First-principles data

Co1 Pd2 Pt1 Se6 (R$\bar{3}$) by r²SCAN+rVV10 => computed VBM–CBM gap 0.0 eV
H6 Li1 Na1 O12 Si4 (Cc) by DFT-PBEsol => longitudinal wave speed c$_{L}$ in a polycrystal 5.887 km/s, aggregate shear-wave velocity V$_{S}$ 3.531 km/s, Debye temperature from elastic wave velocities 531.8 K
C2 N2 Nb1 Zr3 (P$\bar{6}$m2), (11$\bar{2}$0) surface plane, 7.9 Å thick film by DFT-r2SCAN => work function 3.7 eV
MgZn3STe3 (Amm2), Se substituting for S, 1 in 4 by DFT-r2SCAN => a-axis lattice constant 4.270 Å, unit cell dimension b 8.556 Å, c lattice constant 12.10 Å, average distance from the dopant site to its 4 nearest neighbors 2.566 Å, lattice volume change on a per-atom basis 0.818 %
GdSF (P4/nmm), neutral Gd vacancy, 24-atom cell by DFT-PBEsol (remark: doubtful) => net spin magnetisation per cell 46.44 μB, maximum local spin moment 6.870 μB
At1 Co1 O6 Pb1 (P312), neutral interstitial hydrogen atom, supercell size: 27 atoms by DFT-HSE06 (remark: doubtful: differences from other cells or methods may come from unequal k-meshes, smearings or other settings) => maximum local spin moment 0.360 μB
Si1 Ti1 W1 (Pnma), magnesium substitutional on titanium, substitution level 1/8 by r²SCAN+SOC => substitution energy 1.9 eV
Sc4 Zn1 Zr1 (P4/mmm), (110) surface plane, 9.1 Å thick film by HISS => computed VBM–CBM gap 0.0 eV
Ag6 In1 Sb1 (I4/mmm) by DFT-HSE06 => atomic volume 20 Å^3/atom
Al3 B1 N1 P3 (Cm), (010) surface plane, 7.0 Å thick film by r²SCAN+D4 => ionization potential 5.6 eV
Ag2 Mo3 O16 Te3 (C2), neutral oxygen vacancy (site 6 of 8), supercell size: 24 atoms by DD-r²SCANH (remark: doubtful) => computed widest DOS gap near the Fermi level E$_{F}$ 2.775 eV; vs measured: undoped Ag2 Mo3 O16 Te3 (C2): band gap 2.85 eV
Cd4SSe3 (P3m1), neutral S vacancy (site 2 of 2), 48-atom cell by DFT-PBEsol => computed widest DOS gap near the Fermi level E$_{F}$ 0.741 eV, computed ε(lowest unoccupied) − ε(highest occupied) 0.741 eV